The (10-10) surface of CaCu2Ge (space group P63/mmc) (3.6 Å film) was studied in DFT (PBEsol) (remark: doubtful), where its density of states within about 0.2 eV of the Fermi energy equals 0.358 states/eV per atom.
Within HSE06+D3(BJ), a two-dimensional crystal of Bi2InSe4 (space group R-3m) (N = 2 layers) is found to have a density of states within about 0.2 eV of the Fermi energy of 0.619 states/eV per atom.
Mo3NbV(110) (space group Cmcm) (8.5 Å thin film) was studied in DFT (PBEsol), where its density of states within about 0.2 eV of the Fermi energy equals 0.793 states/eV per atom.
TiNiSi-type AlPdY(001) (11.5 Å thin film) was studied in DFT (PBEsol), where its density of states within about 0.2 eV of the Fermi energy equals 0.717 states/eV per atom.